Computed values

Pb3PtS8 in R-3m by GGA-PBE => lowest zone-centre optic mode frequency (negative when imaginary) 40.18 1/cm
4H-Ge, under biaxial strain of +2.25% in the (10-10) plane by Tersoff (force field) => lowest zone-centre optic mode frequency (negative when imaginary) 74.53 1/cm
LaYAl2O6 in R32, under biaxial strain of -1.5% in the (0001) plane by GGA-PBE => lowest zone-centre optic mode frequency (negative when imaginary) -99.60 1/cm, average ε∞ 4.467, orientationally averaged refractive index in the long-wavelength limit 2.114, ne − no -0.030
ferroelectric NaNO2 by GGA-PBEsol => lowest zone-centre optic mode frequency (negative when imaginary) 128.7 1/cm, average ε∞ 2.280, orientationally averaged refractive index in the long-wavelength limit 1.510; vs lab value: refractive index 1.411 (single crystal, middle principal value, typical value)
TeCrO6 in Pm by PBE+D3(BJ) => lowest zone-centre optic mode frequency (negative when imaginary) 65.61 1/cm
Ba2ZnS3 in P-6 by SevenNet-0 (machine-learned potential) => lowest zone-centre optic mode frequency (negative when imaginary) 51.83 1/cm
In2SeS, atomically thin sheet, -1.2% equibiaxial in-plane strain by GGA-PBEsol => lowest zone-centre optic mode frequency (negative when imaginary) 34.23 1/cm
cubic perovskite CsCaCl3 in Pm-3m by DFT-LDA => lowest zone-centre optic mode frequency (negative when imaginary) 52.70 1/cm
TlCuSnN2 in P-4m2 by PET-OMat-S (machine-learned potential) => lowest zone-centre optic mode frequency (negative when imaginary) -63.41 1/cm
wurtzite InP by PET-OMat-S+D3(BJ) (machine-learned potential) => lowest zone-centre optic mode frequency (negative when imaginary) 49.64 1/cm
Nb2TiN3 in I4/mmm by GGA-PBEsol => lowest zone-centre optic mode frequency (negative when imaginary) 124.8 1/cm
InBNP in P3m1, under biaxial strain of -1.6% in the (0001) plane by PET-MAD-S 1.6+D3(BJ) (machine-learned potential) => lowest zone-centre optic mode frequency (negative when imaginary) 133.1 1/cm